DFT results

* ScCu2Al (Fm-3m), (100) surface, ending in half a plane of Cu over ScAl: r²SCAN out-of-plane displacement of outer copper atoms (positive away from the slab centre) -0.17 Å
* Al8 Mn4 Tb1 (#139), (1 1 0) facet, a half layer of Mn termination above 2 Al: r²SCAN out-of-plane displacement of outer manganese atoms (positive away from the slab centre) 0.11 Å
* As2 Cr1 Ti1 (#164), (10$\bar{1}$0) facet, As termination above Ti: r²SCAN out-of-plane displacement of outer arsenic atoms (positive away from the slab centre) 0.01 Å
* La2Co2Ga2C (C2/m), (001) surface, ending in La over Ga: r²SCAN out-of-plane displacement of outer lanthanum atoms (positive away from the slab centre) -0.06 Å
* cubic RbNiF$_{3}$ (#221), (2 1 0) facet, a half layer of RbF termination above NiF$_{2}$: r²SCAN+U out-of-plane displacement of outer rubidium atoms (positive away from the slab centre) -0.04 Å, out-of-plane displacement of outer fluorine atoms (positive away from the slab centre) 0.03 Å
* Ag5 O6 Pb2 (#162), (0001) facet, a half layer of Pb termination above 3 O: r²SCAN out-of-plane displacement of outer lead atoms (positive away from the slab centre) -0.16 Å
* Pd2ZrGa (Fm-3m), (100) surface, ending in half a plane of Pd over ZrGa: r²SCAN out-of-plane displacement of outer palladium atoms (positive away from the slab centre) -0.26 Å
* Au4 Ho1 (#87), (1 1 0) facet, Au termination above Au and Ho: r²SCAN out-of-plane displacement of outer gold atoms (positive away from the slab centre) -0.12 Å
* Mg1 Nb1 Pd6 (#123), (1 0 1) facet, a half layer of MgPd termination above 2 Pd: r²SCAN out-of-plane displacement of outer magnesium atoms (positive away from the slab centre) -0.17 Å, out-of-plane displacement of outer palladium atoms (positive away from the slab centre) -0.12 Å
* K1 S2 Yb1 (#166), (10$\bar{1}$1) facet, a half layer of K termination above S: r²SCAN out-of-plane displacement of outer potassium atoms (positive away from the slab centre) 0.11 Å
* Au2 Cs2 S4 Sn1 (#70), (0 1 0) facet, 2 S termination above Cs$_{2}$Au$_{2}$Sn: r²SCAN+rVV10 out-of-plane displacement of outer sulfur atoms (positive away from the slab centre) -0.09 Å
* Ag3 Sb1 (#59), (0 1 0) facet, a half layer of AgSb termination above 2 Ag: r²SCAN out-of-plane displacement of outer silver atoms (positive away from the slab centre) -0.39 Å, out-of-plane displacement of outer antimony atoms (positive away from the slab centre) 0.02 Å
* Al2 B2 Fe3 (#10), (1 0 $\bar{1}$) facet, Al termination above Fe: r²SCAN out-of-plane displacement of outer aluminum atoms (positive away from the slab centre) 0.03 Å
* Mo3 Nb4 Ru1 (#47), (0 1 1) facet, a half layer of NbRu termination above NbMo: r²SCAN out-of-plane displacement of outer niobium atoms (positive away from the slab centre) -0.24 Å, out-of-plane displacement of outer ruthenium atoms (positive away from the slab centre) -0.32 Å
* Sr2GdO4 (Pbam), (010) surface, ending in O over Sr: r²SCAN out-of-plane displacement of outer oxygen atoms (positive away from the slab centre) -0.12 Å
* As1 Co1 Ti1 (#62), (0 0 1) facet, Co termination above As: r²SCAN out-of-plane displacement of outer cobalt atoms (positive away from the slab centre) -0.25 Å
* Pd2 Pr1 Si2 (#139), (1 0 3) facet, Pd termination above Si: r²SCAN out-of-plane displacement of outer palladium atoms (positive away from the slab centre) -0.28 Å
* B2 Mo5 P1 (#140), (1 0 1) facet, a half layer of P termination above Mo: r²SCAN out-of-plane displacement of outer phosphorus atoms (positive away from the slab centre) -0.08 Å
* loellingite FeAs$_{2}$, (0 1 0) facet, As termination above Fe: r²SCAN out-of-plane displacement of outer arsenic atoms (positive away from the slab centre) 0.07 Å
* Cu1 Nd1 Si1 (#194), (10$\bar{1}$2) facet, CuSi termination above 2 Nd: r²SCAN out-of-plane displacement of outer copper atoms (positive away from the slab centre) -0.21 Å, out-of-plane displacement of outer silicon atoms (positive away from the slab centre) -0.22 Å
* In1 Pt2 Sc1 (#225), (1 1 0) facet, In1 Pt2 Sc1 termination above In1 Pt2 Sc1: r²SCAN out-of-plane displacement of outer scandium atoms (positive away from the slab centre) -0.06 Å, out-of-plane displacement of outer platinum atoms (positive away from the slab centre) -0.17 Å, out-of-plane displacement of outer indium atoms (positive away from the slab centre) 0.21 Å
* Ho7 I12 Pt1 (#148), (31$\bar{4}$2) facet, Ho termination above Ho$_{5}$PtI$_{12}$: r²SCAN+rVV10 out-of-plane displacement of outer holmium atoms (positive away from the slab centre) -0.47 Å
* Cs2Mn(SO4)2·6H2O (P21/c), (010) surface, ending in O over OH: r²SCAN+U out-of-plane displacement of outer oxygen atoms (positive away from the slab centre) -0.03 Å
* BaAg2Te2 (Pnma), (001) surface, ending in BaTe over Ag: r²SCAN+rVV10 out-of-plane displacement of outer tellurium atoms (positive away from the slab centre) 0.04 Å, out-of-plane displacement of outer barium atoms (positive away from the slab centre) -0.36 Å